{"compound": "cubic MnGa4", "space_group": "Im-3m, #229", "system": "ε_biax = -1% in the (110) plane", "method": "PBEsol", "remark": "not the ground state", "cell volume per atom [Å³/atom]": 17}
{"compound": "Ti2PdNi3Al2", "space_group": "P3m1", "system": "+2% uniaxial strain along [1-100]", "method": "r2SCAN", "cell volume per atom [Å³/atom]": 14}